At the GGA-PBEsol level, intermetallic YNi₃Cu₂ (space group P6/mmm, no. 191) (+1.5% biaxial strain in the (0001) plane, other dimensions held) (remark: without LO-TO splitting) shows a highest-frequency Γ mode without LO–TO splitting of 308 cm^-1.

According to r²SCAN, AlBN₂ (space group R3m, no. 160) (at 1.5 GPa) has a cell length a of 2.842 Å, a unit-cell parameter c of 27.86 Å, a volumetric mass density of 3.365 g/cm3, a mean nearest-neighbour distance of 1.651 Å, a minimum first-shell distance around N of 1.518 Å and a longest N–neighbour distance in the first coordination sphere of 1.872 Å.

According to HSE, V5WC3 (space group P3m1) has a calculated bandgap of 0.00 eV.

According to r²SCAN, Ti7MnGe4 (space group C2/m) (+0.8% biaxial strain in the (001) plane) has a V/N of 15.7 Å³/atom.